Computed values

## amorphous InGaZnO4 of low density (4.75 g/cm³), O atom (bonded to 2 In and 1 Ga; 2.86 Å from the defect) at an O vacancy (charge 0; the missing O was bonded to 2 In and 1 Ga; nearest metals In at 1.7 Å, Ga at 1.7 Å, In at 1.8 Å, Zn at 3.4 Å and In at 3.8 Å)
HSE06 on r²SCAN geometries results
remark: such values missed their lab check; a learned potential made the glass
¹⁷O quadrupole coupling constant (C_Q): 5.62 MHz